| compound | space group | case | theory | remark | result |
|---|---|---|---|---|---|
| Cs2ClF | P4/mmm | - | LDA | - | max. Γ phonon freq. (computed cell) 169.6 cm⁻¹ |
| aluminum | P31m | neutral V_Al (site 3 of 4), 54-atom cell, from the pure elements | HSE06 | doubtful: it includes the strain energy of another functional's geometry | E_f 0.67 eV |
| Sr4InAu3N4 | I4mm | - | vdW-DF-C09 | doubtful: it includes the strain energy of another functional's geometry | SrInN–SrAuN mixing energy (P4/nmm endmembers as reference) -28.66 meV/atom |
| NiAg2Al3 | P-6m2 | neutral V_Al (3-fold site), 24-atom cell | r2SCAN | - | mean outward relaxation of the nearest neighbours around the defect 0.002 Å; maximum atomic displacement in the host lattice 0.044 Å |
| Zr5Te4 | I4/m | (101) facet, 14.3 Å film | HSE06 | - | vacuum work function 3.40 eV |
| Sn2Ge5C | Pm | neutral V_Ge (site 4 of 5), 32-atom cell | r2SCAN | - | density of states within about 0.4 eV of the Fermi energy 0.205 states/eV per atom |
| IrRhAl2 | Fm-3m | (110) facet, 6.3 Å film | HSE06 | - | vacuum work function 4.89 eV |
| Fe7Ir | P4/mmm | Ag_Ir, 1 in 4 | r2SCAN | - | density of states within about 0.4 eV of the Fermi energy 0.639 states/eV per atom; spin polarization around the Fermi energy -50.54 %; net spin magnetisation per cell 78.87 Bohr magnetons; highest spin magnetic moment among all atomic sites 2.938 Bohr magnetons |
| TiMo2NbC4 | C2/m | (010) surface, 7.7 Å film | HSE06 | - | calculated band gap 0.00 eV |
| TaAsTe | Immm | - | r2SCAN | - | atomic volume 21.2 Å3/atom |
| MgRuAs | P4/nmm | neutral V_Ru, 24-atom cell, from the pure elements | r2SCAN | - | E_f 0.36 eV |
| lutetium tantalate | C2/m | N_O (next to 1 Lu and 2 Ta), 1 in 24 | MACE-MPA-0 (machine-learned potential) | - | substitutional energy 4.57 eV |